{"formula": "titanium-doped ZrO2, monoclinic P21/c polymorph, 12.5% cation-site doping", "case": "clamped to the polar phase's (001) plane at -2% biaxial strain, in its own lowest orientation, one quasi-random Zr28Ti4O64 cell", "xc": "r²SCAN+rVV10", "mean Zr charge state from Bader partitioning, positive for electron loss [e]": 2.67}